First-principles data

[collision-limit rate theory on PBE0-D3(BJ)//ωB97X-D3(BJ)] the gas-phase ligand exchange HfH2I2 + AlH3 → HfH3I + AlH2I (remark: not checked against measurements; no saddle was found, and the real rate may be far lower; the pair may be trapped as a complex): log10 of an upper bound on the rate constant in cm³ molecule⁻¹ s⁻¹ (100 °C, high-pressure limit) = -16.0, log10 of an upper bound on the rate constant in cm³ molecule⁻¹ s⁻¹ (200 °C, high-pressure limit) = -14.4, log10 of an upper bound on the rate constant in cm³ molecule⁻¹ s⁻¹ (300 °C, high-pressure limit) = -13.3, log10 of an upper bound on the rate constant in cm³ molecule⁻¹ s⁻¹ (400 °C, high-pressure limit) = -12.6
[optB88-vdW//rev-vdW-DF2] Si2H6 adsorbed on Si-terminated CoSi2(111) precovered with 1.3 iPr-amd per nm², 1.49 nm² cell, iPr-amd: N,N'-diisopropylacetamidinate (remark: the same calculation in rev-vdW-DF2 missed its lab check on clean surfaces): adsorption energy (negative if bound) = -0.45 eV
[PBEsol on r²SCAN geometries] amorphous Al2O3 layer between (110)-oriented tungsten electrodes with an additional 6.2 oxygen atoms per square nanometre, Si on Al's site (3.1 Å into the amorphous Al2O3 from the electrode's outer plane; nearest its centre are Si at 0.0 Å, O at 1.6 Å and O at 1.6 Å) in a stack (remark: atoms' shifts narrowly missed their lab check; one small model of the interface; the stack has a lower, rebuilt form; includes a wider rearrangement of the stack): initial-state O 1s binding-energy shift caused by the defect (one atom 1.6 Å from the defect's centre, the 3rd highest in value of 3 sorts there) = 0.02 eV, initial-state O 1s binding-energy shift caused by the defect (one atom 1.6 Å from the defect's centre, the 2nd highest in value of 3 sorts there) = 0.45 eV, initial-state O 1s binding-energy shift caused by the defect (one atom 1.6 Å from the defect's centre, the highest in value of 3 sorts there) = 0.86 eV, initial-state O 1s binding-energy shift caused by the defect (one atom 1.7 Å from the defect's centre) = 0.72 eV, initial-state Al 2p binding-energy shift caused by the defect (one atom 3.0 Å from the defect's centre, the lower in value of 2 sorts there) = 0.31 eV, initial-state Al 2p binding-energy shift caused by the defect (one atom 3.0 Å from the defect's centre, the higher in value of 2 sorts there) = 0.39 eV
[PBEsol ΔSCF on r²SCAN+rVV10 geometries] Ge(100)-(2×1), with one OH and one H on each dimer, and every OH on the same side of the row, Cl atom (in ClF, which has no bond to the surface; bonded to F) of reacted ClF3 (split into ClF (with no bond to the surface) and 2 × F (on Ge)), coverage 0.78 per nm² (remark: other products may be lower; less sure, as electrons probably drifted into a level that the hole pulls down; a charge-transfer final state, so the main line may lie higher): core-level Cl 2p3/2 binding energy (from the vacuum level of the adsorbate-free surface, calibrated to one measured line) = 204.11 eV